Computed values

compound; space group; case; functional; calculated energy gap [eV]; measured
InAlN2; P3m1; +1.5% uniaxial strain along [0001], other dimensions held; WC; 0.86; Al0.5In0.5N (alloy, wurtzite, P63mc): optical gap = 2.56 eV (film, sputtered on sapphire, degenerate n-type 10^20-10^21 cm-3, Burstein-Moss shifted)